Compound & Symmetry & Case & Theory & Calculated largest energy gap near the Fermi level [eV] & Calculated energy gap between occupied and unoccupied states [eV] \\
\hline
rhombohedral yttrium scandium nitride YScN$_2$ & R3m & - & r²SCANh & 0.915 & 0.915 \\
triclinic Pb$_7$S$_3$Se$_2$Te$_2$ & P1 & chlorine-for-selenium substitution (site 1 of 2), 1 in 4 & mTASK & 1.368 & 0.000 \\